DFT results

Formula  Symmetry  Method  Number of 5d electrons per tungsten atom in filled states  Occupied W 5d band centre relative to the VBM [eV]  Number of 4d electrons per molybdenum atom in filled states  Occupied Mo 4d band centre relative to the VBM [eV]  Number of 4p electrons per selenium atom in filled states  Occupied Se 4p band centre relative to the VBM [eV]
W2MoSe4S2  P3m1  r2SCAN+rVV10  5.0  -3.05  5.1  -3.87  4.2  -3.59